{"formula": "double perovskite Sr2LuRuO6", "xc": "r2SCAN", "phonon mean free path at 50% cumulative lattice thermal conductivity at 300 K (BTE, r2SCAN) [nm]": 23.0, "fractional four-phonon contribution to the inverse lifetime of heat-carrying phonons at 300 K from Boltzmann transport theory at the r2SCAN level [%]": 9.4}
{"formula": "CaMg4Zn", "sg": "Pmma", "case": "(012) surface", "xc": "PBEsol", "vacuum work function [eV]": 3.6}
{"formula": "Ag2Ta4O11", "sg": "R-3c", "case": "gap: own, wavelength: 589, thickness: 500", "xc": "r2SCAN with independent particles and r2SCANh's gap, where absorption reaches 1 per μm", "remark": "by direct transitions alone, 0.32 eV above the indirect gap", "optical absorption edge taken at α = 1 μm⁻¹ [eV]": 4.15}
{"formula": "Ge2 Mn1 Pd7", "sg": "I4/mmm", "xc": "r2SCAN", "atomic volume [Å³/atom]": 16}